We ran r2SCAN+U on Fe5Y3O12 (100) (space group #230) and found that its surface energy is 1.34 J/m². We ran PBEsol on Cr2ThGe2 (space group #139) and found that its energy of formation is -0.36 eV per atom. When kullerudite (NiSe2) (double counting: fixed, bands: r2scan, kelvin: 600) is calculated with r2SCAN+DMFT at 600 K with a fixed double counting, the magnetic ions' share of the states at the poorer edge of the gap by DMFT, taken as 0 if there is no gap or a wide band sets it is 0.00 %. When HfCuO3 (space group #194) is calculated with r2SCAN+U, the bulk modulus is 221 GPa. We ran r2SCAN+rVV10 on MoCuS2 (space group #7) and found that its net moment is 0.00 μB per atom. When CsRuClO6 (space group P-1) is calculated with r²SCAN (remark: the magnetic order is undecided), the largest atomic moment is 0.20 μB, the magnetisation is 0.02 T, the size of the spin polarisation at Fermi level is 91 % and the lead of parallel spins over the best other order is 0.0 meV per magnetic atom. When Zr (space group Fm-3m) is calculated with r²SCAN, the net moment is 0.00 μB per atom. We ran r²SCAN on Re2Mo2H3 (10-12) (space group #164) and found that its surface energy is 2.71 J/m². We ran r2SCAN+U on Cu2K3O5 (space group #65) and found that its bulk modulus is 35 GPa. When Fe2F7 (space group R-3) is calculated with r2SCAN+U, the energy of formation is -2.30 eV per atom. When Sr2ZnSiS5 (space group P21) is calculated with r²SCAN, the volume is 24.2 Å³ per atom. When NiMg2P2 (space group #12) is calculated with r2SCAN+rVV10, the net moment is 0.00 μB per atom. In experiments on HfF4 (monoclinic, C2/c), the formation enthalpy is -461.4 kcal/mol (298 K). When HfF4 (space group #139) is calculated with r2SCAN+rVV10, the energy of formation is -3.97 eV per atom. We ran r2SCAN+rVV10 on Ge3Te2Se (space group P-3m1) and found that its density is 6.21 g/cm³, its energy above competing phases is 64 meV/atom and its cohesive energy is 3.38 eV/atom. When Rb4NaGeO3N2H3 (space group #2) (gap: HSE06, wavelength: 589, thickness: 500) is calculated with r2SCAN with independent particles and HSE06's gap, where absorption reaches 1 per μm (remark: 0.54 eV above the gap), the photon energy at which absorption reaches 1 per μm is 3.65 eV. When Co2Si3 (space group #164) is calculated with r²SCAN, the calculated band gap is 0.00 eV. When In4TlNa (space group #71) is calculated with the RPA on formation and cohesion (on r2SCAN's orbitals) (remark: from fcc In), the formation energy by the RPA is -0.07 eV per atom. When monoclinic Al2Nd4O9 is calculated with r²SCAN, the shear modulus is 62 GPa and the Young's modulus is 160 GPa. We ran HSE06 on LiMgZnAlTe4 (space group I-4) and found that its calculated least direct gap is 3.06 eV. When GaIn2Hf3 (space group #107) is calculated with r²SCAN, the energy of formation is -0.33 eV per atom. When SrNiAlSi2 (space group R-3m) is calculated with r²SCAN, the volume is 18.7 Å³ per atom. When NbSnO3F (space group #14) is calculated with HSE06, the volume is 14.3 Å³ per atom. When Ba2C (space group #12) is calculated with r²SCAN, the net moment is 0.00 μB per atom. We ran r²SCAN on Ba4IrO6(O2) (space group P3121) and found that its volume is 15.9 Å³ per atom. When NiVC (space group #63) is calculated with r²SCAN, the net moment is 0.00 μB per atom. When Cu2Al2O5 (space group P-1) is calculated with r²SCAN, the largest atomic moment is 0.61 μB, the magnetisation is 0.00 T and the lead of parallel spins over the best other order is -39 meV per magnetic atom. We ran r2SCAN+U+rVV10 on Fe9O15H4Br (space group #1) (remark: the magnetic order is undecided) and found that its net moment is 0.17 μB per atom. We ran r2SCAN+rVV10 on ZrSeF2 (space group #2) and found that its volume is 17.3 Å³ per atom. When Y2ScZrO5N (space group P31m) is calculated with HSE06, the calculated least direct gap is 3.36 eV and the calculated band gap with spin-orbit coupling is 3.27 eV. When Sr4Sb2Te (space group I-42d) is calculated with r2SCAN+rVV10, the volume is 35.1 Å³ per atom. When NiAlSb (space group P4/nmm) is calculated with r2SCAN+rVV10, the net moment is 0.00 μB per atom. We ran G0W0@r2SCAN, before the exciton on gamma-GaSe (space group #160) and found that its calculated band gap by G0W0, before the exciton is 2.07 eV.